First-principles data

At the PBEsol level, WMoPt4 (space group No. 123) (+0.8% uniaxial deformation along [001]) shows a lowest optical-branch frequency at the BZ center (negative for an imaginary mode) of 45.98 1/cm.

At the PBEsol+D3(BJ) level, InGa2PAs2 (space group No. 156) (remark: doubtful: it includes the strain energy of another functional's geometry) shows a ΔH_f of -0.20 eV per atom.

According to PBEsol, Al2PSb (space group Pmc21) (+2.4% uniaxial strain along [001], other dimensions held) has a lowest optical-branch frequency at the BZ center (negative for an imaginary mode) of 53.10 1/cm.

According to PBEsol, InGa6P7 (space group No. 160) (+2% (0001) biaxial strain, out-of-plane dimension fixed) has a calculated E_g of 0.95 eV.

According to vdW-DF2, Zn4S3Te (space group No. 115) has a cell volume per atom of 24.0 A^3/atom.

At the WC level, Rh2ZnB2 (space group No. 139) shows a calculated E_g of 0.00 eV.

At the r2SCAN level, Rb2NbSeCl5 (space group I4mm) (at 6 GPa) shows a lowest optical-branch frequency at the BZ center (negative for an imaginary mode) of 50.18 1/cm, an average high-frequency dielectric constant of 4.309 and a n_avg (long-wavelength limit, mean over directions) of 2.076.

At the r2SCAN level, InAl3P3As (space group No. 156) (with the lattice vectors of InGa3P3As) shows a lowest optical-branch frequency at the BZ center (negative for an imaginary mode) of 58.13 1/cm.

According to HSE06, Ta2MoCu6Al3 (space group No. 65) has a cell volume per atom of 13.7 A^3/atom.

At the r2SCAN+D3(BJ) level, In3AlO6 (space group No. 148) shows a calculated E_g of 2.43 eV.

At the HSE06 level, ZrAuGa (space group F-43m) (+1.5% uniaxial strain along [001]) shows a calculated E_g of 0.88 eV.

According to Stillinger-Weber (force field), Cd3HgSe4 (space group No. 160) (remark: without LO-TO splitting) has a highest phonon wavenumber at q = 0 (without LO–TO splitting) of 257 1/cm.

At the r2SCAN level, MgSc2HfO6 (space group R3) shows a bulk modulus of 175 GPa.

According to r2SCAN, Sn6S3Te2Se (space group No. 8) has a G_Hill of 13.33 GPa, an E_Hill of 34.26 GPa, a highest zone-center phonon frequency of the computed cell of 195.5 1/cm, a Poisson's ratio (Voigt–Reuss–Hill average) of 0.285, a longitudinal wave speed c_L in a polycrystal of 2.828 km/s and a transverse acoustic velocity v_T in polycrystalline form of 1.551 km/s.

According to MS1, Nb2C (diniobium carbide) (space group No. 58) has a ΔH_f of -0.52 eV per atom. Experimentally, Nb2C (Mo2C type, hexagonal, P63/mmc) has a formation enthalpy of -190 kJ/mol (298 K).

At the PBEsol level, LaTiPd2 (space group No. 123) (with the lattice vectors of LaScPd2) shows a (ρλ)_c of 13.37 10⁻¹⁶ Ω m².